| Formula | Space group | System | Method | Remark | Result |
|---|---|---|---|---|---|
| Mg4HfZr3Rh4Ga4 | P-43m | - | MS0 | - | density of states within about 0.4 eV of the Fermi level 0.425 states/eV per atom; energy of mixing from MgHfRhGa and MgZrRhGa in the F-43m structure -1.340 meV/atom |
| MnFeS2 | P-4m2 | sheet, 1 layer | r²SCAN+D3(BJ) | - | density of states within about 0.2 eV of the Fermi level 0.879 states/eV per atom; spin polarisation near the Fermi level 2.96 %; largest spin moment on one atom 3.672 μB |
| tetragonal CrLiKO4 | I-4 | (100)-oriented surface, 13.8 Å thick film | PBEsol+U | doubtful: it includes the strain energy of another functional's geometry | surface energy 0.3 J/m² |
| monoclinic Sc3GeTe2 | C2/c | Ni dopant on a Ge site (Ni(Ge)), 1 in every 6 substituted | r²SCAN+rVV10 | doubtful | substitution energy 2.2 eV |
| cubic Al4SbP3 | P-43m | - | DFT-HSE06 | - | volume 22 Å³ per atom |
| NiAs-type PtSn | P63/mmc | Si substituting for Pt, 1 in 16 | r²SCAN-L | - | density of states within about 0.4 eV of the Fermi level 0.403 states/eV per atom |
| monoclinic ZnPdMg3 | C2/m | - | DFT-PBEsol | - | energy of formation -0.3 eV per atom |
| monoclinic Tl2CSe3 | C2/c | - | DFT-r2SCAN | doubtful | hole mass (harmonic mean over directions) 1.550 m_e |
| spinel Ni2GeO4 | - | Au dopant on a Ge site (Au(Ge)), 1 in every 4 substituted | DFT-r2SCAN | doubtful | lattice constant a 8.289 Å; mean distance from the doped site to its 4 nearest neighbours 2.092 Å; change in volume per atom 2.441 % |
| tetragonal NiK2Br5 | P4/mmm | Se dopant on a Br site (Se(Br)) (5-fold site), 1 in every 20 substituted | r²SCAN+rVV10 | doubtful: the cells may differ in a second way, such as a distortion that only some of them made, so their differences needn't come from the stated change | density of states within about 0.4 eV of the Fermi level 0.231 states/eV per atom; spin polarisation near the Fermi level 39.37 %; net spin moment of the cell 1.5 μB; largest spin moment on one atom 1.410 μB |
| monoclinic Au3Pd8 | C2/m | - | DFT-r2SCAN | - | shortest distance between two atoms 2.792 Å |
| PtN2 | Pa-3 | Ta substituting for Pt, 1 in 8 | DFT (LDA) | doubtful: it includes the strain energy of another functional's geometry | substitution energy 0.1 eV |
| YNb2O6 | C2/m | (010) surface, 3.8 Å film | r²SCAN+D3(BJ) | - | surface energy 1.0 J/m² |
| MgVN2 | R-3m | (11-20) surface, 8.7 Å film | DFT-r2SCAN | - | net moment 0.2 μB per atom |
| monoclinic Sn2In3Pd2AgCu4 | Cm | - | DFT-HSE06 | doubtful: it includes the strain energy of another functional's geometry | energy of mixing from Cu4Ag3In3Sn2 and Cu4Pd3In3Sn2 in the R3m structure -7.740 meV/atom |
| RhPd4Zn5 | P4/mmm | (101) surface, 11.9 Å film | HISS | - | density of states within about 0.2 eV of the Fermi level 0.235 states/eV per atom |
| tetragonal Cu4PdPt4 | I4/mmm | (110)-oriented surface, 11.3 Å thick film | TM | - | density of states within about 0.2 eV of the Fermi level 0.883 states/eV per atom |
| cubic ScF3 | Pm-3m | Sn dopant on a Sc site (Sn(Sc)), 1 in every 8 substituted | DFT-HSE06 | - | lattice constant a 4.031 Å; mean distance from the doped site to its 6 nearest neighbours 2.121 Å; change in volume per atom -0.222 % |
| tetragonal Pd2VTa | P4mm | - | RPA@PBEsol | doubtful: it includes the strain energy of another functional's geometry | energy of mixing from TaPd and VPd in the P4/nmm structure 10.44 meV/atom |
| monoclinic Cu3SbTe2Se2 | C2 | - | DFT-r2SCAN | doubtful: it includes the strain energy of another functional's geometry | energy of mixing from Cu3SbSe4 and Cu3SbTe4 in the I-42m structure 8.519 meV/atom |
| cubic AlCo2Mn | Fm-3m | Zr dopant on a Co site (Zr(Co)), 1 in every 16 substituted | SevenNet-0 (machine-learned potential) | - | substitution energy 1.5 eV |
| rhombohedral PtBa2Si | R3m | neutral missing Pt atom (v(Pt)), 28-atom supercell, referenced to the pure elements | DFT-PBEsol | - | defect formation energy 2.5 eV |
| tetragonal Ir2TaScCa | I-4m2 | (100)-oriented surface, 6.5 Å thick film | HSE12s | doubtful: it includes the strain energy of another functional's geometry | surface energy 1.7 J/m² |
| Al3B3P4As2 | P3m1 | - | HLE16 | - | calculated widest gap near the Fermi level 1.015 eV; calculated gap between filled and empty levels 1.015 eV |
| tetragonal ZnNiFe2N | P4/mmm | Mn dopant on a Ni site (Mn(Ni)), doped with 16.7% manganese | HISS | - | density of states within about 0.4 eV of the Fermi level 0.178 states/eV per atom; spin polarisation near the Fermi level -11.75 %; net spin moment of the cell 36.9 μB; largest spin moment on one atom 3.854 μB |
| cubic pyrochlore Ta2Ca2O7 | - | Sb dopant on a Ca site (Sb(Ca)), 1 in every 8 substituted | vdW-DF2 | - | net spin moment of the cell 0.996 μB; largest spin moment on one atom 0.134 μB |
| cubic Ni4RuTa | F-43m | neutral missing Ni atom (v(Ni)), cell size N_atoms = 24 | DFT-PBEsol | - | density of states within about 0.4 eV of the Fermi level 1.395 states/eV per atom; spin polarisation near the Fermi level -7.71 %; net spin moment of the cell 2.738 μB; largest spin moment on one atom 0.204 μB |
| Sc2Ni3Si | P63/mmc | (10-10) surface, 12.8 Å film | HSE12 | - | density of states within about 0.2 eV of the Fermi level 0.381 states/eV per atom |
| tetragonal Ir2RuW3 | P4/mmm | (101)-oriented surface, 8.0 Å thick film | HSE12s | doubtful: it includes the strain energy of another functional's geometry | surface energy 3.6 J/m² |
| InPt2Y | - | (010)-oriented slab, around 9 Å in thickness, indices relative to the ordered structure's axes, outermost In exchanged for Cd | HISS | - | calculated band gap 0.0 eV |
| hexagonal Ni6CaAs4 | P-6m2 | - | AM05 | - | density of states within about 0.4 eV of the Fermi level 0.615 states/eV per atom |
| tetragonal InZn2Sc3 | P4/mmm | W dopant on a Sc site (W(Sc)) (8-fold site), 1 in every 12 substituted | PET-OMat-S (machine-learned potential) | - | substitution energy 2.3 eV |